[a mean-field microkinetic model on optB88-vdW//rev-vdW-DF2 (worse than guessing on published processes)] thermal atomic layer deposition of PtSi from sequential Pt(PF3)4 and SiH4 pulses on the silicon-terminated PtSi(011) surface (lattice parameters b < a < c), doses: 10 Pa for 2 s then 100 Pa for 10 s, with 5 s purges (remark: this model missed its lab check; growth from the precursor alone may be false; its growth probably isn't truly self-limited; saturation is unsure, as dense layers rebuild the surface; no growth of PtSi; that may be false, as this functional puts deposition too far uphill): net Pt loading per cycle at T = 100 °C = 0.00 atoms/nm², net Si loading per cycle at T = 100 °C = 0.00 atoms/nm²